Simulation summary

Calculations on Zr3Sn (space group Fm-3m) (on the lattice of Ti3Sn) with DFT-PBE yield a DOS near EF (about ±0.2 eV) of 1.066 states/eV per atom and an avg. Fermi velocity vF of 3.153 10⁵ m/s.

Calculations on monoclinic Ti2ZrMoSi4 (space group Pm) with PW91 yield a DOS near EF (about ±0.2 eV) of 0.569 states/eV per atom.

Calculations on monoclinic Ni3Sn4 (space group C2/m) with DFT-PBE yield a DOS near EF (about ±0.2 eV) of 0.396 states/eV per atom.

With rev-vdW-DF2, we obtain for tetragonal molybdenum monoboride a DOS near EF (about ±0.2 eV) of 0.328 states/eV per atom.

Calculations on monoclinic CoPdSi2 (space group P21) (-2.4% uniaxial strain along [100]) with DFT-PBEsol yield a DOS near EF (about ±0.2 eV) of 0.421 states/eV per atom, a total energy per atom referenced to zero strain of 3.651 meV per atom and a uniaxial tensile stress (negative in compression) of -3.999 GPa.

With TPSS, we obtain for trigonal ordered Sn0.25Ge0.125Si0.625 (space group P3m1) a DOS near EF (about ±0.2 eV) of 0.197 states/eV per atom.

With DFT (r2SCAN), we obtain for Ru2NiSi6 (space group I4/mmm) a DOS near EF (about ±0.2 eV) of 0.445 states/eV per atom.

Calculations on Ba2Mn3As2O2 (space group I-4m2) (-3% uniaxial strain along [110]) with DFT (r2SCAN) yield a DOS near EF (about ±0.2 eV) of 0.298 states/eV per atom and a largest single-site spin moment (m_max) of 4.072 μB.

Calculations on cubic AuGaAl (space group F-43m) with WC yield a DOS near EF (about ±0.2 eV) of 0.292 states/eV per atom and an avg. Fermi velocity vF of 11.50 10⁵ m/s.

Calculations on trigonal Ga2AlNSb2 (space group P3m1) with DFT-PBE yield a DOS near EF (about ±0.2 eV) of 0.253 states/eV per atom.

Calculations on cubic tantalum (space group Im-3m) with DFT-PBEsol yield a DOS near EF (about ±0.2 eV) of 1.309 states/eV per atom and an avg. Fermi velocity vF of 6.094 10⁵ m/s.

Calculations on LuPb2AsSe6 (space group P4/mmm) with DFT (r2SCAN) yield a DOS near EF (about ±0.2 eV) of 0.677 states/eV per atom.

Calculations on hexagonal SbNbS4 (space group P-6m2) (+2% biaxial strain in the (0001) plane, other dimensions held) with MS2 yield a DOS near EF (about ±0.2 eV) of 0.697 states/eV per atom.

With DFT (LDA), we obtain for 1T-platinum diselenide (space group P-3m1) (-0.75% biaxial strain in the (0001) plane) a DOS near EF (about ±0.2 eV) of 0.248 states/eV per atom, an avg. Fermi velocity vF of 4.890 10⁵ m/s, a total energy per atom referenced to zero strain of 1.601 meV per atom and an average in-plane stress (tensile positive) of -1.626 GPa.

Calculations on hexagonal VAl2 (space group P6/mmm) with DFT-PBE yield a DOS near EF (about ±0.2 eV) of 0.956 states/eV per atom and an avg. Fermi velocity vF of 2.343 10⁵ m/s.

With DFT-PBEsol, we obtain for rhombohedral ordered GaP0.5Sb0.5 (space group R3m) (+1% biaxial strain in the (0001) plane) a DOS near EF (about ±0.2 eV) of 0.054 states/eV per atom.